DFT results

Calculations on a neutral Sn atom interacting with a neutral Pt atom in vacuum (lowest electronic state found, the interaction energy over the bare nuclei's repulsion) with scalar-relativistic r2SCAN (remark: not checked against measurements) yield a screening function at r = 0.4 Å of 0.0604, a screening function at r = 0.45 Å of 0.0473, a screening function at r = 0.5 Å of 0.0378, a screening function at r = 0.6 Å of 0.0252, a screening function at r = 0.7 Å of 0.0169 and a screening function at r = 0.8 Å of 0.0114.
Calculations on one Cl2 molecule in methyl-terminated OSG (SiCOH) with Me/Si ≈ 0.67 (Si27C18O45H54 cell) (at one cell's bottleneck, centred 1.96 Å from the nearest atom of the undisturbed glass, closest contact Cl to H 2.62 Å) with PBE0-D3(BJ) on r2SCAN+rVV10 geometries (remark: not checked against measurements; the glass is a bond-switching model; for the intact gas, which may also react with the glass; a lower path may be missing) yield a percolation barrier for permeation through the glass, measured from the free gas of 0.17 eV and an overall diffusion barrier along the optimal minimum-energy path (MEP) through the glass, referenced to the lowest-energy site of 0.58 eV.
Calculations on AlH2(CH3) on Al-terminated γ-TiAl(110) with detailed balance with unit sticking on r2SCAN+rVV10//rev-vdW-DF2 (remark: the same calculation in rev-vdW-DF2 missed its lab check on binding energies; the slab's lower magnetic state isn't used) yield a log10 k_des(200 °C) in s⁻¹ of -6.5, a log10 k_des(300 °C) in s⁻¹ of -2.4 and a log10 k_des(400 °C) in s⁻¹ of 0.4.
Calculations on the band of the O-H stretch of OH bonded to Ga (one mode per cell) on amorphous InGaZnO4 surface carrying 6.9 × 10¹⁴ OH/cm² (1.2 nm² cell) with DFT (PBEsol) (remark: not checked against measurements; one small patch, and a learned potential made the glass) yield an infrared band strength per cell for out-of-plane polarisation of 14 km/mol.
Calculations on substitutional Zn on the Si site in 4H-SiC (space group P63mc, No. 186) (4H polytype, hexagonal (h) Si site, charge -2, no free-carrier scattering, 1e20 defects/cm³, averaged over directions) with PBEsol (partly with r2SCAN force constants) + T-matrix and Boltzmann transport (remark: the same calculation in r2SCAN missed its lab check on dopants that give free carriers; the defect's scattering is probably a little low; from a small supercell, whose images affect the defect strongly) yield a reduction in lattice thermal conductivity at 300 K of 55 % and a defect-induced thermal resistivity at 300 K of 2.9 m K/kW.
Calculations on CCHCHCHCC on Al-terminated Al3Ti(110) with RPBE//rev-vdW-DF2 (remark: the same calculation in rev-vdW-DF2 missed its lab check) yield a reaction energy of formation from gaseous CH4 and gaseous H2 of 10.07 eV.
Calculations on the reaction N-H* + N-SiH2I* → (N)2SiH2* + HI (later ligand exchange; following N-H* + SiH2I2 → N-SiH2I* + HI; the grafted Si is bonded to one NH of the surface) on β-Si3N4(0001) with 6.0 surface NH2 and 6.0 surface NH species per square nanometre (1.50 nm² cell) with transition-state theory on r2SCAN+rVV10 (remark: this method missed its lab check on barriers; the products lie above the transition state) yield a log10 of the rate constant in s⁻¹ at 100 °C of 1.4, a log10 of the rate constant in s⁻¹ at 200 °C of 3.5, a log10 of the rate constant in s⁻¹ at 300 °C of 4.9 and a log10 of the rate constant in s⁻¹ at 400 °C of 5.9.
With r2SCAN+rVV10, we obtain for the reaction Si-N + H2 → Si-H + H-N of one molecule with one Si-N bond in silicon-rich amorphous SiN:H network in which H makes up 13% of the atoms (Si52N56H16 cell) (at one 1.71 Å bond picked as typical, with the attacked Si bonded to 4 N, and the leaving N to 3 Si at angles of 105° and 117° to the bond, with the molecule beside it, before it reacts) (remark: the glass is a bond-switching model) an interatomic distance from the attacked Si center to the leaving-group N of 1.71 Å, a r(Si_attacked–H_mol) for the molecule's attacking atom of 4.25 Å, an attacking hydrogen–transferred hydrogen separation of 0.75 Å and a d(N_leaving–H_transferred) of 4.34 Å.
With ωB97X-D3(BJ), we obtain for gaseous AlMe(NMe2) (name: (dimethylamido)(methyl)aluminium) a r(Al-C) (center to ligand) of 1.972 Å, an Al–N distance of 1.788 Å and a C–Al–N valence angle of 117 degrees.
Calculations on gaseous CN (name: cyano radical) with ωB97M-V//ωB97X-D3(BJ) yield a C 2p character of the added electron's orbital in the geometry-optimised anion of 38 %, a C 2s character of the added electron's orbital in the geometry-optimised anion of 35 %, a N 2p character of the added electron's orbital in the geometry-optimised anion of 17 %, a proportion of the added electron's orbital lying outside the occupied shells of the free atoms at the optimized anion geometry of 8 % and a √⟨r²⟩ of the excess-electron orbital at the anion's equilibrium structure of 1.3 Å.
With ωB97M-V//ωB97X-D3(BJ), we obtain for gas-phase fragmentation of the GeOI⁻ anion to GeO⁻ and atomic iodine (remark: not checked against measurements) a reaction energy for dissociation at 0 K of 3.59 eV.
Calculations on Lu-doped wurtzite GaN with Lu on 8.33% of cation sites ((0001) film at +1% biaxial strain, one quasi-random Ga44Lu4N48 cell) with DFT (PBEsol) (remark: not checked against measurements) yield a √(C33^D/ρ) of 7.02 km/s.
Calculations on the reaction Mo(PhEt)2* → Mo(cyclo[C(CHCH3)CHCHCHCHCH])(PhEt)* + H* on Mo(110) precovered with 9.1 O per nm² (1.75 nm² cell, PhEt: ethylbenzene) with optB88-vdW//rev-vdW-DF2 (remark: this method puts whole depositions too far uphill; includes a transfer of charge that depends on the cell, and is probably overstated) yield a reaction energy with each species adsorbed separately of -1.24 eV.
With PBE0-D3(BJ)//ωB97X-D3(BJ), we obtain for electron-impact ion-pair formation from gas-phase Mo(CF3)Cl5 giving rearranged Mo(CF3)Cl4⁺ and Cl⁻ (remark: not checked against measurements) a thermodynamic energy threshold E_thr at 0 K of 6.20 eV.
Calculations on an O atom (bonded to 2 In and 1 Ga; 3.59 Å from the defect) at interstitial H (charge +1; as a hydroxyl; nearest metals Zn at 2.3 Å, Ga at 2.4 Å, Zn at 2.7 Å, In at 2.8 Å and Ga at 2.9 Å) in amorphous In-Ga-Zn oxide (In:Ga:Zn = 3:1:2) with r2SCAN meta-GGA (remark: not checked against measurements; a learned potential made the glass; without the cell's charged background, about 0.2 eV higher per unit of positive charge; with the core hole its sign may differ) yield an O 1s binding energy shift in the initial-state approximation, relative to the O mean in the pristine film of 0.55 eV and a change in the atom's initial-state O 1s binding energy on introducing the defect of 0.04 eV.
Calculations on wurtzite ZnO with Ca on 8.33% of the cation sites ((0001) film at -3% biaxial strain, one quasi-random Zn44Ca4O48 cell, single domain) with DFT-LDA (remark: not checked against measurements) yield an elastic stiffness constant C11 of 208 GPa, an elastic stiffness constant C12 of 140 GPa, an elastic stiffness constant C13 of 134 GPa, an elastic stiffness constant C33 of 272 GPa and an elastic stiffness constant C44 of 28 GPa.